First-principles data

Al4PSb3 (R3m, #160)
functional: r2SCAN
density ρ: 3.863 g/cm^3
average nearest-neighbour interatomic distance: 2.555 angstrom
lattice parameter along the a axis: 4.244 angstrom
mean Al-site bond distance (CN = 4): 2.603 angstrom